Calculated properties

Zn2Sc3In5Sn2O18 in P3 / r2SCAN / K0: 184 GPa
HfLa4Pd2Te8 in I-4 / HSE06 / calculated electronic band gap: 1.24 eV